Relaxed structures from a DFT study of interstitial Li at the P core of the 90° Shockley partial in GaP (F-43m)

They can include metastable forms and reference structures, such as a clean host or a free molecule. Learned potentials proposed many of the starting structures, and made any amorphous part.

The defect in the dipole's cell (Ga288LiP288, charge +1), relaxed in r2SCAN:
577
Lattice="18.8726 -18.9398 0.0166 21.1277 18.9398 -0.0294 0 0 15.4207" pbc="T T T"
Ga 21.849 -15.379 0.011
P 15.075 -13.01 0.009
P 21.75 -13.016 0.007
Ga 17.311 -12.22 0.01
P 10.561 -9.851 0.019
P 17.278 -9.855 0.007
Ga 19.51 -9.073 0.006
P 19.543 -6.709 0.007
P 26.158 -6.723 0.004
Ga 28.375 -5.978 0.025
Ga 8.266 -5.871 0.015
Ga 21.77 -5.923 0.005
P 21.887 -3.556 0.003
P 28.442 -3.604 0.028
P 34.834 -3.648 -0.007
P 8.176 -3.513 0.012
Ga 3.656 -2.753 0.012
Ga 17.496 -2.755 0.001
Ga 24.114 -2.777 0.002
P 17.833 -0.406 0.001
Ga 1.051 0.399 0.013
Ga 7.592 0.391 0.048
P 34.083 2.714 0.005
P 20.333 2.76 -0.003
P 13.814 2.886 -0.008
Ga 16.004 3.607 0
Ga 22.566 3.569 -0.004
Ga 36.316 3.568 -0.014
P 16.074 5.95 0.006
P 22.68 5.926 -0.002
P 29.431 5.887 0.037
Ga 18.276 6.722 -0.001
Ga 24.914 6.713 0.005
Ga 31.687 6.701 0.003
P 11.669 9.047 -0.009
P 18.296 9.075 0.003
P 24.955 9.075 -0.001
Ga 13.877 9.808 0.027
Ga 20.503 9.869 -0.006
Ga 27.19 9.873 0.01
P 20.465 12.229 -0.01
P 27.165 12.239 -0.007
Ga 16.05 12.941 -0.006
Ga 22.679 13.022 -0.013
P 22.567 15.382 -0.024
Ga 18.126 16.148 -0.022
P 3.296 -0.4 0.066
Ga 29.442 3.518 0.135
P 13.852 12.157 0.069
Ga 30.661 -2.898 0.224
Ga 13.389 0.587 0.232
P 31.263 -0.601 0.752
Ga 11.164 0.583 1.293
P 33.329 -0.599 1.643
P 11.774 -3.425 1.788
P 10.555 2.829 1.825
P 16.325 -16.169 1.933
Ga 18.546 -15.369 1.937
P 18.43 -13.012 1.935
P 25.042 -12.984 1.913
Ga 13.922 -12.245 1.939
Ga 20.65 -12.226 1.933
P 13.912 -9.862 1.933
P 20.614 -9.866 1.931
P 27.219 -9.864 1.917
Ga 16.159 -9.066 1.937
Ga 22.828 -9.075 1.932
Ga 29.44 -9.148 1.93
P 29.433 -6.811 1.94
P 16.196 -6.695 1.941
P 22.855 -6.716 1.931
P 9.452 -6.626 1.937
Ga 18.443 -5.915 1.936
Ga 25.071 -5.949 1.93
Ga 11.713 -5.81 1.873
P 25.162 -3.583 1.928
P 4.824 -3.527 1.947
P 18.568 -3.549 1.94
Ga 33.752 -2.924 1.933
Ga 20.813 -2.753 1.929
Ga 27.374 -2.843 1.947
Ga 14.125 -2.695 1.903
P 27.708 -0.478 1.89
P 21.134 -0.397 1.911
Ga 23.386 0.405 1.877
Ga 37.757 0.412 1.893
P 4.073 2.762 1.92
P 17.042 2.76 1.927
P 23.688 2.758 1.912
Ga 32.853 3.447 1.934
Ga 6.243 3.608 1.889
Ga 19.252 3.558 1.929
Ga 12.717 3.668 1.898
P 32.797 5.846 1.92
P 19.359 5.918 1.927
P 26.054 5.905 1.924
P 12.764 5.996 1.925
Ga 8.37 6.735 1.874
Ga 14.978 6.715 1.934
Ga 21.575 6.72 1.928
P 21.612 9.082 1.924
P 28.335 9.075 1.938
Ga 17.187 9.843 1.932
Ga 23.836 9.878 1.925
P 17.149 12.198 1.931
P 23.811 12.242 1.918
Ga 19.346 13.002 1.919
Ga 26.04 13.05 1.923
P 19.234 15.361 1.906
Ga 21.427 16.169 1.902
P 21.105 18.53 1.904
Ga 9.442 -9.018 1.952
Ga 31.628 -6.062 2.04
Ga 7.058 -2.681 1.978
P 14.638 -0.381 1.977
Ga 4.448 0.407 1.977
Ga 16.833 0.397 1.953
Ga 25.951 3.54 1.961
Ga 28.309 6.69 1.975
P 14.985 9.058 1.95
P 6.733 -0.328 2.098
P 30.501 2.656 2.082
P 31.588 -3.72 2.172
Ga 29.861 0.366 2.38
P 11.317 -0.348 3.521
Ga 34.307 0.389 3.717
Ga 26.117 -9.12 3.849
P 12.815 -6.629 3.833
Ga 10.758 -2.64 3.768
P 24.389 -0.413 3.826
P 36.597 -0.414 3.759
Ga 1.073 0.404 3.839
Ga 26.593 0.379 3.761
P 34.056 2.739 3.837
P 13.744 2.764 3.814
P 7.283 2.887 3.837
Ga 15.95 3.544 3.85
Ga 22.581 3.563 3.849
Ga 36.307 3.557 3.824
Ga 9.48 3.654 3.769
P 22.693 5.927 3.849
P 9.468 5.994 3.795
P 24.976 9.093 3.848
P 20.457 12.217 3.846
P 27.22 12.296 3.845
Ga 22.669 13.013 3.843
P 22.552 15.371 3.832
Ga 18.125 16.169 3.825
P 19.65 -16.175 3.863
Ga 21.858 -15.379 3.867
P 15.072 -13.021 3.861
P 21.747 -13.022 3.861
Ga 17.309 -12.227 3.861
Ga 23.952 -12.233 3.855
P 10.561 -9.86 3.872
P 17.28 -9.863 3.86
P 23.909 -9.88 3.857
Ga 19.511 -9.078 3.859
Ga 12.797 -9.019 3.853
P 26.117 -6.777 3.857
P 19.548 -6.714 3.858
Ga 28.336 -6.1 3.866
Ga 15.083 -5.87 3.866
Ga 21.771 -5.922 3.856
Ga 8.339 -5.765 3.871
P 28.331 -3.776 3.858
P 21.89 -3.559 3.853
P 34.84 -3.621 3.877
P 15.179 -3.501 3.874
P 8.359 -3.355 3.873
Ga 3.634 -2.762 3.863
Ga 24.112 -2.774 3.851
Ga 17.469 -2.739 3.866
P 3.298 -0.405 3.861
P 17.826 -0.391 3.915
Ga 13.528 0.387 3.887
Ga 20.076 0.404 3.871
P 27.078 2.71 3.877
P 20.346 2.761 3.852
P 16.045 5.905 3.859
P 29.428 5.865 3.92
Ga 11.672 6.74 3.85
Ga 18.254 6.694 3.854
Ga 24.93 6.721 3.853
Ga 31.683 6.687 3.856
P 11.666 9.077 3.858
P 18.284 9.053 3.855
Ga 13.885 9.8 3.885
Ga 20.492 9.856 3.852
Ga 27.216 9.911 3.858
P 13.869 12.138 3.926
Ga 16.049 12.959 3.865
Ga 29.402 3.48 3.993
Ga 30.446 -2.927 4.101
Ga 7.729 0.58 4.097
P 29.878 -0.616 4.646
Ga 9.948 0.576 5.163
P 27.804 -0.61 5.518
P 33.422 -0.465 5.689
Ga 37.732 0.402 5.699
P 10.522 2.822 5.68
Ga 12.724 3.574 5.748
Ga 8.374 6.728 5.739
P 21.118 18.54 5.731
P 16.305 -16.176 5.782
Ga 18.534 -15.379 5.788
P 18.423 -13.019 5.79
P 25.041 -12.983 5.796
Ga 13.953 -12.208 5.788
Ga 20.644 -12.233 5.79
P 20.607 -9.871 5.788
P 27.221 -9.865 5.777
P 13.929 -9.837 5.777
Ga 16.172 -9.057 5.785
Ga 22.821 -9.083 5.782
Ga 29.436 -9.126 5.804
Ga 9.441 -9.022 5.798
P 29.431 -6.786 5.813
P 16.209 -6.693 5.78
P 22.845 -6.725 5.785
P 9.45 -6.63 5.796
Ga 25.06 -5.97 5.784
Ga 18.453 -5.914 5.784
Ga 11.709 -5.813 5.779
P 4.801 -3.552 5.783
P 18.581 -3.554 5.781
P 25.133 -3.613 5.784
P 11.761 -3.424 5.778
Ga 27.34 -2.92 5.765
Ga 20.824 -2.755 5.782
Ga 33.734 -2.833 5.788
Ga 7.02 -2.695 5.782
Ga 14.083 -2.675 5.823
P 21.153 -0.402 5.788
Ga 4.293 0.398 5.819
Ga 16.679 0.404 5.835
Ga 23.378 0.416 5.77
P 4.066 2.766 5.782
P 17.023 2.757 5.783
P 23.68 2.768 5.779
Ga 19.246 3.548 5.776
Ga 6.246 3.609 5.787
Ga 25.938 3.557 5.774
Ga 32.926 3.55 5.801
P 12.753 5.93 5.764
P 19.355 5.912 5.78
P 26.044 5.92 5.784
P 32.846 5.915 5.779
Ga 14.961 6.691 5.789
Ga 21.574 6.71 5.776
Ga 28.295 6.71 5.818
P 14.979 9.041 5.808
P 21.61 9.072 5.777
P 28.33 9.088 5.792
Ga 17.184 9.827 5.783
Ga 23.834 9.864 5.775
P 17.155 12.181 5.781
P 23.803 12.227 5.768
Ga 19.346 13.007 5.771
Ga 26.029 13.032 5.766
P 19.233 15.37 5.756
Ga 21.429 16.177 5.758
Ga 31.636 -6.049 5.865
P 31.606 -3.704 5.948
P 6.48 -0.382 5.855
P 14.386 -0.324 5.943
P 30.69 2.706 5.924
Ga 31.289 0.41 6.226
P 9.795 -0.372 7.371
Ga 10.403 -2.663 7.616
P 24.546 -0.41 7.632
Ga 26.846 0.386 7.577
Ga 34.539 0.373 7.569
Ga 9.495 3.624 7.624
P 19.642 -16.176 7.719
Ga 21.849 -15.379 7.721
P 15.077 -13.009 7.718
P 21.751 -13.016 7.718
Ga 17.312 -12.218 7.72
Ga 23.948 -12.193 7.711
P 10.561 -9.85 7.728
P 17.279 -9.854 7.717
P 23.922 -9.842 7.711
Ga 19.511 -9.071 7.716
Ga 26.138 -9.079 7.703
Ga 12.806 -9.043 7.708
P 12.843 -6.668 7.687
P 19.546 -6.706 7.717
P 26.159 -6.721 7.713
Ga 28.374 -5.971 7.732
Ga 8.266 -5.87 7.724
Ga 15.103 -5.897 7.71
Ga 21.773 -5.919 7.714
P 21.896 -3.551 7.712
P 28.439 -3.599 7.728
P 34.834 -3.648 7.701
P 8.176 -3.512 7.722
P 15.228 -3.538 7.706
Ga 3.656 -2.752 7.722
Ga 17.496 -2.755 7.711
Ga 24.124 -2.76 7.704
P 17.834 -0.406 7.711
P 36.741 -0.421 7.657
Ga 1.051 0.399 7.724
Ga 20.061 0.405 7.695
P 27.117 2.733 7.67
P 34.086 2.717 7.707
P 7.335 2.775 7.693
P 20.335 2.76 7.707
P 13.813 2.886 7.702
Ga 16.003 3.608 7.711
Ga 22.57 3.566 7.701
Ga 36.315 3.569 7.694
P 22.682 5.925 7.708
P 29.435 5.872 7.739
P 9.463 5.966 7.66
P 16.073 5.95 7.717
Ga 11.674 6.707 7.689
Ga 18.276 6.723 7.709
Ga 24.917 6.711 7.709
Ga 31.682 6.7 7.705
P 11.669 9.047 7.701
P 18.296 9.075 7.713
P 24.956 9.074 7.708
Ga 13.877 9.807 7.736
Ga 20.503 9.87 7.704
Ga 27.19 9.876 7.716
P 20.465 12.229 7.7
P 27.165 12.241 7.702
Ga 16.049 12.942 7.704
Ga 22.679 13.022 7.697
P 22.567 15.382 7.687
Ga 18.126 16.149 7.687
P 3.297 -0.4 7.776
Ga 7.592 0.391 7.758
Ga 29.418 3.487 7.787
P 13.853 12.156 7.777
Ga 30.658 -2.898 7.931
Ga 13.388 0.587 7.942
P 31.266 -0.602 8.454
Ga 11.163 0.584 9.004
P 33.33 -0.6 9.349
P 11.774 -3.424 9.498
P 10.554 2.829 9.535
P 16.326 -16.169 9.642
Ga 18.547 -15.369 9.647
P 18.431 -13.011 9.645
P 25.042 -12.984 9.623
Ga 13.924 -12.244 9.646
Ga 20.65 -12.225 9.644
P 13.913 -9.86 9.642
P 20.615 -9.865 9.641
P 27.219 -9.863 9.627
Ga 16.16 -9.065 9.646
Ga 22.829 -9.074 9.641
Ga 29.439 -9.147 9.64
P 29.432 -6.808 9.648
P 22.857 -6.714 9.64
P 9.452 -6.624 9.647
Ga 18.444 -5.914 9.645
Ga 25.072 -5.945 9.638
Ga 11.713 -5.808 9.582
P 25.165 -3.579 9.633
P 18.571 -3.548 9.649
Ga 33.755 -2.924 9.641
Ga 20.816 -2.751 9.635
Ga 27.376 -2.832 9.646
Ga 14.125 -2.695 9.613
P 27.712 -0.466 9.568
P 21.143 -0.396 9.617
Ga 23.401 0.403 9.562
Ga 37.757 0.412 9.6
P 4.073 2.763 9.63
P 17.042 2.76 9.638
P 23.693 2.758 9.621
Ga 32.857 3.449 9.63
Ga 25.957 3.538 9.59
Ga 6.243 3.608 9.599
Ga 19.252 3.558 9.637
Ga 12.716 3.668 9.609
P 32.799 5.848 9.624
P 19.359 5.919 9.637
P 26.056 5.904 9.634
P 12.764 5.996 9.636
Ga 8.37 6.736 9.584
Ga 14.978 6.715 9.644
Ga 21.575 6.72 9.635
P 21.613 9.082 9.634
P 28.335 9.08 9.644
Ga 17.187 9.843 9.642
Ga 23.837 9.878 9.633
P 17.149 12.198 9.641
P 23.811 12.241 9.628
Ga 19.346 13.002 9.629
Ga 26.04 13.05 9.632
P 19.233 15.361 9.615
Ga 21.427 16.169 9.613
P 21.105 18.53 9.614
Ga 9.444 -9.016 9.658
P 16.197 -6.694 9.65
Ga 31.629 -6.067 9.748
P 4.824 -3.527 9.657
Ga 7.058 -2.681 9.688
P 14.638 -0.381 9.687
Ga 4.448 0.407 9.688
Ga 16.833 0.397 9.662
Ga 28.307 6.697 9.658
P 14.985 9.058 9.66
P 6.733 -0.328 9.809
P 30.506 2.652 9.757
P 31.592 -3.724 9.874
Ga 29.864 0.362 10.075
P 11.317 -0.348 11.232
Ga 26.584 0.364 11.429
Ga 34.308 0.385 11.417
P 12.817 -6.626 11.543
Ga 10.758 -2.64 11.478
P 24.382 -0.412 11.53
P 36.598 -0.415 11.468
Ga 1.073 0.404 11.549
P 34.057 2.736 11.537
P 13.744 2.765 11.524
P 7.283 2.887 11.547
Ga 22.58 3.565 11.55
Ga 36.312 3.557 11.533
Ga 9.48 3.654 11.479
P 9.468 5.994 11.506
P 22.552 15.371 11.542
Ga 18.126 16.168 11.534
P 19.651 -16.175 11.573
Ga 21.858 -15.379 11.577
P 15.072 -13.021 11.57
P 21.747 -13.022 11.571
Ga 17.31 -12.227 11.571
Ga 23.952 -12.233 11.565
P 10.565 -9.852 11.581
P 17.28 -9.863 11.57
P 23.909 -9.879 11.567
Ga 19.511 -9.078 11.569
Ga 26.118 -9.119 11.559
Ga 12.801 -9.015 11.562
P 26.117 -6.775 11.566
P 19.548 -6.714 11.568
Ga 28.337 -6.1 11.575
Ga 15.084 -5.869 11.575
Ga 21.771 -5.922 11.565
Ga 8.339 -5.765 11.581
P 28.331 -3.771 11.563
P 21.89 -3.558 11.562
P 34.841 -3.622 11.585
P 15.181 -3.5 11.584
P 8.359 -3.355 11.584
Ga 3.634 -2.762 11.574
Ga 24.112 -2.776 11.554
Ga 17.471 -2.738 11.574
P 3.298 -0.405 11.572
P 17.828 -0.39 11.623
Ga 13.528 0.387 11.597
Ga 20.078 0.404 11.574
P 27.072 2.73 11.568
P 20.346 2.761 11.56
Ga 15.95 3.544 11.56
Ga 29.441 3.552 11.625
P 16.045 5.905 11.57
P 22.693 5.928 11.558
P 29.433 5.907 11.62
Ga 11.672 6.74 11.56
Ga 18.254 6.695 11.564
Ga 24.928 6.722 11.557
Ga 31.698 6.7 11.558
P 11.666 9.077 11.568
P 18.284 9.053 11.566
P 24.976 9.093 11.558
Ga 13.885 9.799 11.596
Ga 20.492 9.856 11.562
Ga 27.216 9.91 11.566
P 13.869 12.138 11.636
P 20.457 12.217 11.557
P 27.22 12.295 11.555
Ga 16.05 12.958 11.575
Ga 22.67 13.013 11.553
Ga 30.456 -2.947 11.804
Ga 7.728 0.58 11.808
P 29.884 -0.625 12.349
Ga 9.948 0.576 12.873
P 27.797 -0.64 13.211
P 33.434 -0.467 13.397
Ga 37.732 0.401 13.409
P 10.522 2.822 13.39
Ga 8.374 6.728 13.449
P 21.117 18.54 13.442
P 16.304 -16.177 13.493
Ga 18.534 -15.38 13.499
P 18.422 -13.019 13.501
P 25.041 -12.983 13.506
Ga 13.957 -12.208 13.499
Ga 20.644 -12.234 13.5
P 20.606 -9.872 13.499
P 27.221 -9.865 13.487
P 13.928 -9.838 13.487
Ga 16.173 -9.058 13.495
Ga 22.82 -9.084 13.492
Ga 29.436 -9.126 13.514
Ga 9.443 -9.021 13.51
P 29.431 -6.785 13.523
P 16.208 -6.694 13.49
P 22.842 -6.727 13.496
P 9.451 -6.63 13.507
Ga 25.057 -5.976 13.495
Ga 18.452 -5.915 13.494
Ga 11.71 -5.812 13.49
P 4.801 -3.553 13.494
P 18.58 -3.554 13.491
P 25.122 -3.616 13.495
P 11.761 -3.423 13.488
Ga 27.336 -2.966 13.487
Ga 20.822 -2.757 13.491
Ga 33.737 -2.838 13.499
Ga 7.02 -2.696 13.492
Ga 14.084 -2.675 13.533
P 21.148 -0.402 13.496
Ga 4.293 0.398 13.53
Ga 16.68 0.404 13.544
Ga 23.369 0.418 13.471
Li 28.386 1.752 13.477
P 4.066 2.766 13.492
P 17.023 2.757 13.493
P 23.67 2.768 13.489
Ga 19.246 3.548 13.485
Ga 6.246 3.609 13.497
Ga 12.724 3.574 13.459
Ga 25.913 3.573 13.482
Ga 32.968 3.556 13.507
P 12.753 5.93 13.474
P 19.355 5.911 13.49
P 26.042 5.927 13.496
P 32.844 5.916 13.489
Ga 14.961 6.691 13.499
Ga 21.573 6.71 13.486
Ga 28.292 6.715 13.532
P 14.979 9.041 13.519
P 21.61 9.072 13.487
P 28.33 9.09 13.503
Ga 17.184 9.827 13.493
Ga 23.834 9.865 13.485
P 17.155 12.181 13.492
P 23.803 12.227 13.479
Ga 19.346 13.006 13.482
Ga 26.029 13.031 13.477
P 19.233 15.37 13.467
Ga 21.429 16.176 13.468
Ga 31.637 -6.052 13.576
P 6.48 -0.383 13.566
P 30.693 2.721 13.643
P 31.607 -3.705 13.661
P 14.387 -0.324 13.653
Ga 31.307 0.392 13.943
P 9.795 -0.373 15.082
Ga 10.403 -2.664 15.326
P 24.502 -0.42 15.349
Ga 34.542 0.37 15.285
Ga 9.496 3.624 15.334
P 19.642 -16.177 15.429
Ga 23.948 -12.194 15.421
P 23.921 -9.843 15.422
Ga 26.138 -9.081 15.414
Ga 12.807 -9.043 15.42
P 12.843 -6.669 15.397
Ga 15.103 -5.898 15.421
P 15.228 -3.538 15.417
P 36.743 -0.422 15.368
Ga 20.059 0.405 15.406
Ga 26.766 0.358 15.373
P 27.097 2.732 15.401
P 7.335 2.775 15.403
P 9.464 5.966 15.371
Ga 11.674 6.707 15.399
